Calculated properties

[RPBE//rev-vdW-DF2] reaction Ru(CH2CHCHCH2)(PhEt)* → Ru(CH2CHCHCH2)* + PhEt* on Ru(0001) precovered with 7.5 CO per nm², 1.59 nm² cell, PhEt: ethylbenzene: saddle-point energy with respect to the gaseous reactant = 3.60 eV, coverage-induced shift of the transition-state energy from its clean-surface value, both relative to the gas phase = 3.92 eV
[r2SCAN+rVV10//rev-vdW-DF2] chd* → cyclo[CH₂CHCHCHCHCH]* + H* on Mo(110) with 3.6 PF₃ nm⁻² preadsorbed, 1.12 nm² cell, chd: 1,3-cyclohexadiene (remark: the same calculation in rev-vdW-DF2 missed its lab check on clean surfaces' barriers; any barrier to entering the layer is left out): saddle-point energy with respect to the gaseous reactant = -2.86 eV